- underdense amorphous InGaZnO4 of density 5.24 g/cm³, O atom (bonded to 3 In and 1 Zn; 2.65 Å from the defect) at an O vacancy holding one H (charge +1; as H on metal; the missing O was bonded to 2 In and 2 Zn; nearest metals In at 2.2 Å, Zn at 2.3 Å, Zn at 3.2 Å, In at 3.3 Å and Ga at 3.5 Å): HSE06 on r2SCAN geometries (remark: such values missed their lab check; a learned potential made the glass; includes a lasting rearrangement of the glass; the sign means little, as η is near 1) nuclear quadrupole coupling constant C_Q of ¹⁷O 2.05 MHz